α-quartz SiO2(0001) with 9.7 F per nm², etch step (*O)2SiF2 + H2O(g) → (*O)SiF2(OH) + *OH (H2O breaking the Si-O back bond), 1.44 nm² cell
functional: HSE06-D3(BJ)//r2SCAN+rVV10
remark: one edge is a state of the slab's back
calculated band gap of the thin slab before the reaction step, including surface states: 7.75 eV
highest occupied level of the slab relative to the vacuum level before reaction: -10.33 eV
lowest unoccupied orbital energy of the initial slab on the absolute vacuum scale: -2.58 eV
calculated transition-state bandgap of the thin slab with surface states: 7.71 eV
calculated energy gap Eg of the thin slab with its surface states after reaction, before product desorption: 7.68 eV

Si(100)-(2×1), with one H on each dimer atom, etch step (*Si)2(*SiH)Si(OH) + H2O(g) → (*Si)(*SiH)Si(OH)2 + *SiH (H2O breaking the Si-Si back bond), 1.18 nm² cell
functional: HSE06-D3(BJ)//r2SCAN+rVV10
remark: its k-points omit Γ, so the gap may be too wide
calculated band gap of the thin slab before the reaction step, including surface states: 2.09 eV
highest occupied level of the slab relative to the vacuum level before reaction: -5.39 eV
lowest unoccupied orbital energy of the initial slab on the absolute vacuum scale: -3.30 eV
calculated transition-state bandgap of the thin slab with surface states: 1.78 eV
calculated energy gap Eg of the thin slab with its surface states after reaction, before product desorption: 2.21 eV